Calculated properties

compound & symmetry & system & theory & magnetization M [μB/atom] \\
\hline
MgZn3O4 (magnesium zinc oxide) & - & (100) film, about 11 Å thick, with Cu for the outermost Zn & PBEsol & 0.01 \\
intermetallic CrCu8 & I4/mmm & - & HSE06 & 0.49 \\